DFT results

1. B2 ThTe: r2SCAN+rVV10 elastic stiffness constant C<sub>11</sub> 174 GPa, elastic stiffness constant C<sub>12</sub> 48.9 GPa, elastic stiffness constant C<sub>44</sub> 54.1 GPa
2. Cu10 Fe4 S20 Sn5 Zn1 (I-42m, tetragonal): r2SCAN elastic stiffness constant C<sub>11</sub> 101 GPa, elastic stiffness constant C<sub>12</sub> 68.9 GPa, elastic stiffness constant C<sub>13</sub> 62.7 GPa, elastic stiffness constant C<sub>33</sub> 98.8 GPa, elastic stiffness constant C<sub>44</sub> 40.6 GPa, elastic stiffness constant C<sub>66</sub> 46.6 GPa